Simulation summary

Crystal; Symmetry; Method; Remark; Result
(110) antiperovskite BiCa3N surface; #221; the study of a molecule's splitting in DFT (r2SCAN, on a path from the gas that only a learned potential relaxed); on (110); barrier to splitting gaseous H2 in r2SCAN 0 eV
(310) CNZr4 surface; #109; r2SCAN; on (310), with the saddle 0.27 eV below the gas; barrier to splitting gaseous H2 in r2SCAN 0 eV
(112) Ga5PtTm surface; #123; r2SCAN; on (112), nearest to Pt; barrier to splitting gaseous H2 in r2SCAN 0.304 eV
(102) OScSn surface; #129; r2SCAN; on (102), next to Sc; "barrier to splitting gaseous H2 in r2SCAN 0.545 eV; barrier to splitting adsorbed H2 in r2SCAN 0.71 eV; transition-state energy for splitting H2 in r2SCAN 0.54 eV"